Heusler Ni2MnSn (Fm-3m), (110) surface, 4.2 Å film; PBE; mean density of states in a window of roughly ±0.2 eV centred on EF: 0.699 states/eV per atom; electron spin polarization in an energy window around EF: -14.50 %; highest spin moment of any atom: 3.955 μ_B
Ta₃CN₂(0 1 0) slab (No. 38), 13.8 Å film; r2SCAN; mean density of states in a window of roughly ±0.2 eV centred on EF: 0.324 states/eV per atom
ordered W₀.₅Mo₀.₅O₂(0 1 0) slab (No. 65), 14.0 Å film; PBEsol+U; mean density of states in a window of roughly ±0.2 eV centred on EF: 0.355 states/eV per atom
AuTlSe₂(1 0 0) slab (No. 119), 9.2 Å film; r2SCAN+rVV10; mean density of states in a window of roughly ±0.2 eV centred on EF: 0.370 states/eV per atom
rutile VO2 (P42/mnm), (100) surface, 4.6 Å film; LDA; mean density of states in a window of roughly ±0.2 eV centred on EF: 0.438 states/eV per atom; electron spin polarization in an energy window around EF: 94.69 %; highest spin moment of any atom: 1.006 μ_B
LiIr(112̄0) slab (No. 187), 4.0 Å film; LDA; mean density of states in a window of roughly ±0.2 eV centred on EF: 1.103 states/eV per atom
TaV₄, (110)-cut slab, about 8 Å thick ({321} on the underlying cubic axes), with Ti for the outermost V; PBEsol; mean density of states in a window of roughly ±0.2 eV centred on EF: 1.472 states/eV per atom
VSe₂ (vanadium diselenide) (No. 164), ultrathin sheet, 3 layers; LDA (remark: not the ground state); mean density of states in a window of roughly ±0.2 eV centred on EF: 0.764 states/eV per atom; highest spin moment of any atom: 0.000 μ_B
Nb2SC MAX phase (P63/mmc); PBE+rVV10L; mean density of states in a window of roughly ±0.2 eV centred on EF: 0.408 states/eV per atom
C54 titanium disilicide(0 0 1) slab (No. 70), 6.4 Å film; PBE; mean density of states in a window of roughly ±0.2 eV centred on EF: 0.883 states/eV per atom
Ta₂NbCN₂ (No. 38); PBEsol; mean density of states in a window of roughly ±0.2 eV centred on EF: 0.232 states/eV per atom
Fe2STe (P21/m), sheet, 1 layer; LDA; mean density of states in a window of roughly ±0.2 eV centred on EF: 0.743 states/eV per atom; electron spin polarization in an energy window around EF: 3.26 %; highest spin moment of any atom: 1.496 μ_B